## Ti5V2N8 (C2/m)
r2SCAN-L results
formation energy per atom: -1.61 eV/atom

## NbGe2 (I4/mmm), no spin
r²SCAN results
formation energy per atom: -0.24 eV/atom
expt.: NbGe2 (hexagonal, P6222): formation enthalpy -0.301 eV/atom (298 K, derived from disproportionation temperature and thermodynamic data)

## K2MgH4(001) slab (I4/mmm)
r²SCAN results
surface energy γ: 0.14 J/m^2

## NdYSc2O6 (P42/nmc)
r²SCAN results
D_calc: 5.48 g/cm^3
E_hull (compound itself excluded from the hull): 57 meV atom⁻¹